RPBE predicts that the •Ga≡N3 defect near the interface of SiO2 on polar-face GaN (0.7 Å into the GaN from interface 1, the Ga face, (0001), of GaN against SiO2, total charge 0, reaction: Ga-H + H′2 → Ga-H′ + HH′) (remark: one path at one site in one model; an end point may not be fully relaxed; more than one step, with one saddle converged; not checked against measurements) has a transition-state energy ETS referenced to the isolated neutral passivated dangling bond and H2(g) of 1.50 eV.